First-principles data

NaCl-type ScC / DFT (PBE) / net magnetization 0.00 Bohr magnetons per atom
UB4 [P4/mbm] / the Hubbard-I limit (on PBEsol, with multiplets scaled as the lanthanides' are) / Hubbard-I f-ion valence 3 / Hubbard-I excitation energy for fⁿ → fⁿ⁺¹ + valence-band hole 4.6 eV
CoAuGa₃ [P4/nmm, tetragonal] / r2SCAN meta-GGA / net magnetization 0.16 Bohr magnetons per atom
ZrMoPd₆ [P6₃/mmc, hexagonal] / r2SCAN meta-GGA / E_f -0.41 eV/atom
CsLiMnO3 [Pmma] / r²SCAN+U / maximum magnetic moment on an individual atom 2.60 μ_B / magnetisation μ_0M 0.00 T / energy of the lowest non-ferromagnetic order relative to the ferromagnetic state -79 meV per magnetic atom
NbSBr [F4̄3m, cubic], non-spin-polarized / r²SCAN+rVV10 / calculated density 5.12 g/cm³ / energy of cohesion 5.01 eV/atom / electronic DOS g(E_F) 0.984 per eV per atom
Si₂O₃(SO₄) [C2, monoclinic] / r²SCAN0 / volume per atom 12.9 Å³/atom
Cs₂MgHgF₆ [Fm3̄m, cubic] / an optimally tuned hybrid (PBE-based) / tuned short-range exact-exchange mixing parameter 39.7 % / second central moment of the Wannier function used in the tuning procedure 0.60 Å²
CaCu4P2 [R-3m] / DFT (PBE) / net magnetization 0.00 Bohr magnetons per atom
BeZn₂P₂ [P4₂/nmc, tetragonal] / r²SCAN+rVV10 / volume per atom 16.0 Å³/atom
KNb₅O₈ [P4/m, tetragonal] / r2SCAN meta-GGA / calculated density 5.86 g/cm³ / energy of cohesion 6.54 eV/atom / electronic DOS g(E_F) 0.21 per eV per atom
KAgF₂ [Fd3̄m, cubic] / r2SCAN meta-GGA / E_f -2.02 eV/atom